compound	symmetry	system	method	net magnetic moment μ [Bohr magnetons per atom]
SnMnAgCuSe₄	I-4, tetragonal	-	hybrid DFT (HSE06)	0.6
Cu₂PdCoN	P4/mmm, tetragonal	(001) in-plane biaxial strain of -4.5%	DFT (PBEsol)	0.3